## Gd<sub>2</sub>SnO<sub>2</sub>Br<sub>4</sub> (space group P-3m1)
DFT (r2SCAN) results
formation energy: -2.3 eV/atom